We ran PBE+D3(BJ) on Cu2 Ga2 Se3 Te1 in No. 160 and found that its theoretical density is 5.828 g/cc, its average nearest-neighbor distance is 2.424 Å, its lattice constant a is 3.872 Å, its cell parameter along the c axis is 41.53 Å and its average of the 4 shortest interatomic distances from the Cu site is 2.405 Å.